formula, symmetry, method, result
β-Cu2P2O7, -, r2SCAN, C44 88.4 GPa; C55 73.0 GPa; C66 25.4 GPa; C15 22.0 GPa; C25 41.5 GPa; C35 72.0 GPa
hexagonal AlAg4Ba, "P-6m2, #187", r2SCAN, C11 84.7 GPa; C12 45.2 GPa; C13 55.6 GPa; C33 99.6 GPa; C44 22.6 GPa